First-principles data

[Mn(C2O4)2(H2O)2]2− in water, distorted octahedral, sextet, ligand bound by 4 carboxyl O; ligand, in any protonation state: oxalate by B3LYP-D4/C-PCM with no outer waters => highest harmonic wavenumber 3834 cm-1
aqueous [Zn(C10H8N2)(H2O)4]²⁺, octahedral, singlet, ligand bound by 2 ring N; ligand, in any protonation state: 2,2′-bipyridine by B3LYP-D4/C-PCM with no outer waters => highest harmonic wavenumber 3829 cm-1
[Ga(C6H5N3)2(H2O)4]³⁺(aq), octahedral, singlet, ligand bound by 2 ring N, protonated at ring N ×2; ligand, in any protonation state: benzotriazole by B3LYP-D4/C-PCM with no outer waters => highest harmonic wavenumber 3790 cm-1
[Ce(C3H6NO2)(H2O)7]2+ cation in aqueous media, capped square antiprismatic, doublet, ligand bound by 1 amine N and 1 carboxyl O; ligand, in any protonation state: L-alaninate by B3LYP-D4/C-PCM with no outer waters => highest harmonic wavenumber 3843 cm-1
[WO3(C2H3NO2)]2− in water, distorted trigonal bipyramidal, singlet, ligand bound by 1 O on N and 1 carbonyl O; ligand, in any protonation state: acetohydroxamate by B3LYP-D4/C-PCM with no outer waters => highest harmonic wavenumber 3149 cm-1